Task: estimate the r2SCAN result for V3Cr4Mn [P4/mmm, No. 123].
Answer: color coordinate L* 79, redness (a*) 0.00, b* coordinate in CIELAB colour space -1 and CIELAB chroma C* 1

Q: What does r2SCAN give for TiNi4Ga [C2/m, No. 12]?
A: The color coordinate L* is 78, the redness (a*) is 0.00, the b* coordinate in CIELAB colour space is -5 and the CIELAB chroma C* is 5.

Q: What does r2SCAN give for Cu2Ag5 [I4/mmm, No. 139]?
A: The color coordinate L* is 93, the redness (a*) is 0.00, the b* coordinate in CIELAB colour space is 12 and the CIELAB chroma C* is 12.

Q: What does r2SCAN give for SrPdPtAl5 [Imm2, No. 44]?
A: The color coordinate L* is 78, the redness (a*) is 2, the b* coordinate in CIELAB colour space is -3 and the CIELAB chroma C* is 3.